{"formula": "amorphous multicomponent oxide with In, Ga and Zn cations in a mole ratio of 10:1:1", "case": "6 Ga atoms, defect-free, quenched sample 7", "xc": "DFT-r2SCAN", "remark": "not checked against measurements; a learned potential made the glass", "Ga 1s XPS binding energy shift from the all-Ga average (initial-state approximation, mean of the 4 sites coordinated to 4 O) [eV]": 0.09}